Relaxed structures from a DFT study of Mg on Si's site next to P on C's site in SiC (P63mc); 4H polytype, on the C site with 4 Si at 1.89 Å and the Si site with 4 C at 1.88 to 1.89 Å

They can include metastable forms, forms that only their symmetry keeps from distorting, and reference structures, such as a clean host or a free molecule. Many lattices were held, and may come from another functional. Learned potentials proposed many of the starting structures, and made any amorphous part.

A supercell with the defect (79 C, 1 Mg, 1 P and 79 Si atoms, charge -1), relaxed in r2SCAN:
160
Lattice="-6.1558 10.6622 0 7.6948 -2.6655 -10.0772 -12.3116 -5.3311 0" pbc="T T T"
P -10.773 2.666 -8.281
C -6.181 -5.29 -8.192
C -3.048 -5.283 -8.189
C -7.695 -2.664 -8.189
C -4.62 -2.663 -8.191
C 1.513 -2.663 -8.189
C 4.56 -2.667 -8.196
C -1.535 -2.641 -8.187
C -9.208 -0.039 -8.191
C -6.151 0.001 -8.189
C -3.078 -0.005 -8.187
C 0.003 0.008 -8.191
C 3.076 0 -8.189
C -1.543 2.642 -8.189
C -7.637 2.669 -8.187
C -4.592 2.664 -8.188
C 1.541 2.668 -8.188
C -6.156 5.332 -8.187
C -3.084 5.327 -8.193
C -0.029 5.283 -8.196
Si -0.012 -3.552 -7.558
Si -6.172 -3.535 -7.558
Si -3.064 -3.523 -7.562
Si -7.684 -0.909 -7.558
Si -4.618 -0.891 -7.563
Si -1.532 -0.876 -7.553
Si 1.534 -0.885 -7.558
Si 4.615 -0.89 -7.558
Si -6.118 1.779 -7.558
Si -3.073 1.767 -7.555
Si 0.005 1.776 -7.556
Si 3.079 1.778 -7.562
Si -7.69 4.446 -7.551
Si -4.618 4.441 -7.559
Si -1.556 4.411 -7.566
Si 1.539 4.445 -7.558
Si -3.115 7.108 -7.566
Si -4.615 -6.023 -7.494
Si -9.062 1.683 -7.492
Si -0.174 7.008 -7.498
C -7.688 -6.225 -5.665
C -9.233 -3.553 -5.668
C -6.161 -3.55 -5.659
C -3.082 -3.547 -5.669
C -10.773 -0.877 -5.665
C -7.693 -0.892 -5.659
C -4.623 -0.892 -5.672
C -1.535 -0.882 -5.659
C 1.536 -0.886 -5.663
C -6.146 1.777 -5.659
C -3.078 1.774 -5.664
C 0.002 1.777 -5.662
C -7.696 4.443 -5.653
C -4.619 4.441 -5.662
C -1.546 4.44 -5.673
C -6.162 7.108 -5.666
C -3.085 7.105 -5.673
C -12.344 1.759 -5.628
C -9.2 1.763 -5.623
C -10.772 4.479 -5.625
Si -10.773 2.666 -5.062
Si -6.164 -5.32 -5.018
Si -7.698 -2.667 -5.031
Si -4.621 -2.664 -5.038
Si -1.546 -2.664 -5.046
Si -9.228 -0.01 -5.018
Si -6.155 -0.002 -5.036
Si -3.085 -0.005 -5.047
Si 0.002 0.004 -5.008
Si 3.085 -0.004 -5.049
Si -7.676 2.67 -5.016
Si -4.61 2.665 -5.032
Si -1.539 2.669 -5.047
Si 1.54 2.675 -5.048
Si -9.225 5.346 -5.019
Si -6.155 5.335 -5.034
Si -3.08 5.331 -5.041
Si -0.009 5.317 -5.022
Si -4.616 7.995 -5.049
Si -1.556 7.997 -5.022
C -9.212 -5.34 -3.178
C -4.622 -2.669 -3.151
C -10.769 -2.642 -3.178
C -6.163 -0.001 -3.151
C -3.102 -0.011 -3.179
C -10.773 2.663 -3.164
C -1.54 2.685 -3.179
C -3.076 5.332 -3.155
C -7.714 7.983 -3.177
C -4.6 7.986 -3.179
C -7.699 -2.667 -3.143
C -12.314 -0.004 -3.142
C -9.233 0.001 -3.14
C 0.001 0.001 -3.106
C -13.854 2.666 -3.141
C -7.686 2.671 -3.137
C -4.614 2.666 -3.145
C -12.31 5.332 -3.14
C -9.23 5.329 -3.141
C -6.152 5.334 -3.146
Si -10.708 -4.406 -2.533
Si -7.69 -4.445 -2.506
Si -12.311 -1.785 -2.521
Si -9.234 -1.772 -2.505
Si -6.159 -1.778 -2.515
Si -3.078 -1.777 -2.526
Si -13.852 0.887 -2.515
Si -10.775 0.887 -2.519
Si -7.695 0.891 -2.513
Si -4.624 0.885 -2.513
Si -1.601 0.921 -2.533
Si -15.394 3.558 -2.521
Si -12.31 3.552 -2.518
Si -9.235 3.55 -2.519
Si -6.148 3.559 -2.509
Si -3.073 3.559 -2.513
Si -10.768 6.219 -2.514
Si -7.695 6.216 -2.508
Si -4.609 6.221 -2.513
Si -6.156 8.815 -2.532
C -10.544 -4.312 -0.724
C -1.759 1.009 -0.726
C -6.159 8.634 -0.725
C -12.31 -1.782 -0.628
C -6.156 -1.776 -0.622
C -9.212 -1.731 -0.615
C -13.848 0.89 -0.622
C -10.779 0.888 -0.625
C -7.703 0.904 -0.624
C -4.668 0.884 -0.621
C -9.243 3.538 -0.626
C -15.389 3.558 -0.627
C -12.306 3.552 -0.623
C -6.155 3.558 -0.619
C -3.088 3.585 -0.621
C -13.799 6.215 -0.616
C -10.756 6.217 -0.623
C -7.717 6.178 -0.619
C -4.592 6.196 -0.621
C -9.235 8.883 -0.632
Mg 0.004 0.003 -0.524
Si -10.743 -2.658 -0.023
Si -7.693 -2.665 -0.003
Si -12.315 -0.008 -0.007
Si -9.231 0.022 0
Si -6.18 0.002 -0.002
Si -3.1 0.018 -0.029
Si -13.854 2.669 -0.006
Si -10.777 2.657 0
Si -7.693 2.672 -0.003
Si -4.616 2.665 -0.006
Si -1.563 2.663 -0.026
Si -12.287 5.331 -0.001
Si -9.235 5.309 -0.002
Si -6.151 5.335 -0.005
Si -3.078 5.331 -0.002
Si -15.366 5.353 -0.022
Si -10.768 7.998 -0.007
Si -7.688 7.97 -0.028
Si -4.628 7.978 -0.025
